Simulation summary

* Cd5STe5Zn (P3m1), neutral sulfur on the tellurium site (site 2 of 5), 36 atoms per supercell, pure elements as reference: DFT-PBEsol defect formation energy -0.1 eV
* As2In7P5 (P1), neutral vacant phosphorus site (site 1 of 5), 28 atoms per supercell, pure elements as reference: r2SCAN-L (remark: doubtful: it includes the strain energy of another functional's geometry) defect formation energy 2.6 eV
* CdPo (F-43m), neutral Cd-on-Po antisite, 32-atom cell, Cd-rich: r2SCAN+rVV10 defect formation energy 2.4 eV
* InPb2I5 (Fmmm), neutral I interstitial, 32-atom cell, from the pure elements: DFT-r2SCAN defect formation energy 1.6 eV